Computed values

- cubic LaCrF6 in Fm-3m, point defect O_F, 1-in-24 replacement: PBEsol+U net spin moment of the cell 11 μB, largest spin moment on one atom 2.817 μB
- monoclinic GaAl5N5P in Cm, neutral point defect Va_N (site 4 of 5), 36-atom simulation cell: DFT (r2SCAN) net spin moment of the cell 0.999 μB, largest spin moment on one atom 0.059 μB
- rhombohedral CsHSe in R3m, point defect Sb_Se, 1-in-16 replacement: r²SCAN+D3(BJ) net spin moment of the cell 1 μB
- tetragonal Rb2MgCdF6 in P4/mmm, neutral point defect Va_Rb, 40-atom simulation cell: hybrid DFT (HSE06) (remark: doubtful) net spin moment of the cell 1 μB
- Li3TaO4 in P2/c, N substituting for O (5-fold site), 1 in 16: DFT (PBEsol) (remark: doubtful) net spin moment of the cell 0.999 μB
- β-Al2TiO5 in Cmcm, Cr substituting for Al, 8.33% Cr: DFT (PBEsol) net spin moment of the cell 3 μB, largest spin moment on one atom 2.342 μB
- Sr2CN2ClBr in Cm, S substituting for Cl, 1 in 6: WC net spin moment of the cell 1 μB, largest spin moment on one atom 0.795 μB
- rhombohedral BaSrBiAt in R3m, neutral point defect Va_Sr, 28-atom simulation cell: r²SCAN+D3(BJ) net spin moment of the cell 2 μB, largest spin moment on one atom 0.356 μB
- tetragonal Mg2Cd3Se2Te3 in I-4m2, point defect Na_Mg, 1-in-6 replacement: PBEsol+D3(BJ) (remark: doubtful) net spin moment of the cell 0.011 μB, largest spin moment on one atom 0.003 μB
- monoclinic SnGe3O8 in C2, point defect Ga_Ge (site 2 of 2), 1-in-6 replacement: DFT (PBEsol) net spin moment of the cell 1 μB, largest spin moment on one atom 0.171 μB
- hexagonal Sn2WMoS8 in P-6m2, point defect Cl_S (site 2 of 4), 12.5% Cl doping: rVV10 (remark: doubtful: the moment doesn't fit the electron count, so bands are partly filled on this k-mesh) net spin moment of the cell 0.882 μB, largest spin moment on one atom 0.602 μB
- 1:2 ordered perovskite Ba3MgTa2O9, point defect Mo_Ta, 1-in-6 replacement: MVS net spin moment of the cell 1.014 μB